Computed values

Crystal & Space group & System & Functional & Computed widest gap in the density of states around E$_F$ [eV] & Computed HOMO-LUMO gap [eV] \\
\hline
thortveitite (Sc2Si2O7) & C2/m & As substituting for Sc, 1 in 8 & DD-r²SCANH & 6.727 & 6.727 \\
Hf$_2$Se$_8$TiZr & P1 & neutral vacancy on the Se sublattice (site 6 of 8), 24-atom simulation cell & HSE06+D3(BJ) & 0.463 & 0.250 \\
AsIn$_7$P$_6$ & Imm2 & S incorporated on the P sublattice (site 3 of 3), 1 of 12 replaced & HSE06 & 0.782 & 0.000 \\
pyrite-type GeN$_2$ & - & - & HSE06 & 3.875 & 3.875 \\